## BaK2S2 in P-3m1, +0.5% strain applied along the [11-20] axis
r2SCAN+rVV10 results
mean electron mass: 0.36 electron masses

## TiSi2GeO8 in P-1
GLLB-SC results
remark: doubtful
mean electron mass: 2.15 electron masses

## ScIn2AlO6 in R3, uniaxially strained by +2% along [0001], zero transverse strain
RPBE results
mean electron mass: 0.33 electron masses

## Sn3SSe5, freestanding sheet, under an in-plane biaxial strain of +1%
GLLB-SC results
remark: doubtful
mean electron mass: 0.35 electron masses